HSE06 predicts that Al2 Mg1 Si1 Zn1 (I4mm) (on the lattice of MgZnGaAl2) has a calculated energy gap of 0.00 eV. HSE06 gives NpRh2Ge2 (I4/mmm) (+4.5% uniaxial strain along [001]) an electronic DOS in a window of about ±0.2 eV centered on the Fermi energy of 0.348 states/eV per atom, a spin polarization near the Fermi level of 2.76 % and a highest spin magnetic moment among all atomic sites of 3.811 μ_B. LDA predicts that Co2Rh4Ni5 intermetallic (P-1) has a calculated energy gap of 0.00 eV. RPA@r²SCAN predicts that Ir5Au intermetallic (Cmmm) has a ΔHf of 0.24 eV atom⁻¹. HISS+SOC gives strontium yttrium oxide (Sr2YO3) (P-3m1) (P3m1 order with 17% unlike pairs) a calculated energy gap of 0.00 eV. r2SCAN predicts that tin platinum telluride (SnPt3Te8) (P2/m) has an average volume per atom of 27.9 Å3/atom. PBEsol gives Ce3Co2Zn2 (C2/m) (on the lattice of La3Co2Zn2) a mean distance to the closest neighbouring atom of 2.578 Å and an average distance from the Ce site to its first coordination shell of 3.058 Å. PBEsol predicts that HfZr3Ti3Sn intermetallic (P3m1) has an average volume per atom of 19.8 Å3/atom. r2SCAN gives Ge3 Se2 Sn2 Te3 (Imm2) (remark: doubtful: the gap is so narrow that the bands may be crossed or inverted) a calculated energy gap of 0.09 eV. PBEsol predicts that Au4Ag2Sn3 (C2/m) has a ΔHf of -0.08 eV atom⁻¹. r2SCAN gives lanthanum zirconium nitride (LaZrN2) (P4/mmm) a Debye temperature derived from elastic moduli of 518.0 K. r2SCAN predicts that Cd2 S2 Te1 Zn1 (P3m1) (remark: doubtful: the gap is so narrow that the bands may be crossed or inverted) has a calculated energy gap of 0.08 eV.